Calculated properties

When a (100)-oriented ordered Ge0.5Si0.5O2 surface in Cmmm, no. 65 (15.2 Å film) is calculated with PBEsol, the surface energy per unit area is 1.29 J m⁻².
We ran PBEsol on a (010)-oriented AuAlS3 surface in Cc, no. 9 (22.5 Å film) and found that its surface energy per unit area is 0.31 J m⁻².
We ran PET-OMAD-S+D3(BJ) (machine-learned potential) on a (10-10)-oriented WZ GaAs surface (6.9 Å film) and found that its surface energy per unit area is 0.84 J m⁻². As measured, GaAs (zinc-blende, F-43m) has a surface energy of 0.86 J/m² ((110) face).
We ran LDA on a (0001)-oriented corundum-type Ti2O3 surface in R-3c, no. 167 (7.0 Å film) (remark: doubtful: it includes the strain energy of another functional's geometry) and found that its surface energy per unit area is 2.08 J m⁻².
When a (110)-oriented AuSn3 surface in P4/mmm, no. 123 (8.4 Å film) is calculated with LDA (remark: doubtful: it includes the strain energy of another functional's geometry), the surface energy per unit area is 0.62 J m⁻².
When a (001)-oriented pyrite-type OsSe2 surface (8.9 Å film) is calculated with r2SCAN (remark: doubtful: it includes the strain energy of another functional's geometry), the surface energy per unit area is 1.25 J m⁻².
When a (110)-oriented Pb4TeSSe2 surface in P4mm, no. 99 (12.3 Å film) is calculated with r2SCAN (remark: doubtful: it includes the strain energy of another functional's geometry), the surface energy per unit area is 0.15 J m⁻².
We ran r2SCAN on a (0001)-oriented α-Al2O3 surface (6.6 Å film) (remark: doubtful: it includes the strain energy of another functional's geometry) and found that its surface energy per unit area is 1.69 J m⁻². In experiments on Al2O3 (R-3c), the mean surface energy is 1 J/m² (from equilibrium with liquid nickel, sessile drop).
We ran PET-OMat-S (machine-learned potential) on the (11-20) surface of CaCuP in P63/mmc (6.0 Å film) and found that its surface energy per unit area is 1.15 J m⁻².
When a (11-20)-oriented ordered In0.5Al0.5N surface in P3m1, no. 156 (6.6 Å film) is calculated with PBE+D4 (remark: doubtful: it includes the strain energy of another functional's geometry), the surface energy per unit area is 1.67 J m⁻².
We ran r2SCAN on a (0001)-oriented beta-Si3N4 surface (7.3 Å film) (remark: doubtful: it includes the strain energy of another functional's geometry) and found that its surface energy per unit area is 3.00 J m⁻². In experiments on Si3N4 (phase not stated), the mean surface energy is 1.8 J/m² (powder, clean, not oxidised).
We ran PBE+D3(BJ) on a (11-20)-oriented ordered ZnS0.5Se0.5 surface in P3m1, no. 156 (5.9 Å film) (remark: doubtful: it includes the strain energy of another functional's geometry) and found that its surface energy per unit area is 0.62 J m⁻².
We ran PBEsol+D3 on a (110)-oriented surface of sphalerite (ZnS) (3.9 Å film) and found that its surface energy per unit area is 0.71 J m⁻².
When a (11-20)-oriented In2NP surface in P3m1, no. 156 (3.8 Å film) is calculated with PET-OMat-S (machine-learned potential), the surface energy per unit area is 0.37 J m⁻².
When a (101)-oriented Hf2Si surface in I4/mcm, no. 140 (8.0 Å film) is calculated with PET-OMAD-S (machine-learned potential), the surface energy per unit area is 2.17 J m⁻².
We ran r2SCAN on a (10-10)-oriented hexagonal Ni2P surface (15.1 Å film) (remark: doubtful: it includes the strain energy of another functional's geometry) and found that its surface energy per unit area is 1.31 J m⁻².